gas-phase reaction Sn(CH$_{3}$)$_{3}$F + HF → Sn(CH$_{3}$)$_{2}$F$_{2}$ + CH$_{4}$ by ωB97M-V//ωB97X-D3(BJ) -> enthalpy change of the reaction at 298 K -89.5 kJ/mol, ΔG$_{rxn}$ (100 °C, 1 bar) -88.7 kJ/mol, ΔG$_{rxn}$ (200 °C, 1 bar) -88.4 kJ/mol, ΔG$_{rxn}$ (300 °C, 1 bar) -87.9 kJ/mol, ΔG$_{rxn}$ (400 °C, 1 bar) -87.3 kJ/mol
gas-phase reaction RuOF$_{3}$I + HI → RuOF$_{2}$I$_{2}$ + HF by CCSD(T)//ωB97X-D3(BJ) (remark: the same calculation in ωB97M-V missed its lab check on transition metals' reaction enthalpies) -> enthalpy change of the reaction at 298 K -94.8 kJ/mol
RhCl(PF₃) + CH₃OH → RhH(CH₃O)Cl(PF₃) (gas phase, oxidative addition) by PBE0-D3(BJ)//ωB97X-D3(BJ) (remark: the same calculation in ωB97M-V missed its lab check on transition metals' reaction enthalpies) -> enthalpy change of the reaction at 298 K -37.4 kJ/mol
gas-phase protolysis Pt(CH3)3Cp + PH3 → Pt(CH3)2(PH2)Cp + CH4 by PBE0-D3(BJ)//ωB97X-D3(BJ) (remark: the same calculation in ωB97M-V missed its lab check on transition metals' reaction enthalpies) -> enthalpy change of the reaction at 298 K -91.7 kJ/mol
vapor-phase ligand metathesis of NiHCl with SiH$_{4}$ giving NiH$_{2}$ and SiH$_{3}$Cl by CCSD(T)//ωB97X-D3(BJ) (remark: not checked against measurements; a large T1 diagnostic; a ground state's spin is unsure) -> enthalpy change of the reaction at 298 K 70.1 kJ/mol
gas-phase abstraction by OH from the ruthenium complex Ru(cymene)(chd), yielding Ru(cyclo[C(CH(CH$_{2}$)(CH$_{3}$))CHCHC(CH$_{3}$)CHCH])(chd) and H$_{2}$O, chd: 1,3-cyclohexadiene, cymene: p-cymene by ωB97M-V//ωB97X-D3(BJ) (remark: this method missed its lab check on transition metals' reaction enthalpies) -> enthalpy change of the reaction at 298 K -66.3 kJ/mol, ΔG$_{rxn}$ (100 °C, 1 bar) -71.8 kJ/mol, ΔG$_{rxn}$ (200 °C, 1 bar) -73.5 kJ/mol, ΔG$_{rxn}$ (300 °C, 1 bar) -75.2 kJ/mol, ΔG$_{rxn}$ (400 °C, 1 bar) -77.1 kJ/mol
the gas-phase abstraction SiH(N(CH3)2)3 + F → Si(N(CH3)2)3 + HF by PW6B95-D3(BJ)//ωB97X-D3(BJ) -> enthalpy change of the reaction at 298 K -171.6 kJ/mol
vapor-phase ligand metathesis of Pt(CH$_{3}$)Cl(CO)$_{2}$ with Al(CH$_{3}$)$_{3}$ giving Pt(CH$_{3}$)$_{2}$(CO)$_{2}$ and Al(CH$_{3}$)$_{2}$Cl by PW6B95-D3(BJ)//ωB97X-D3(BJ) (remark: not checked against measurements) -> enthalpy change of the reaction at 298 K -71.2 kJ/mol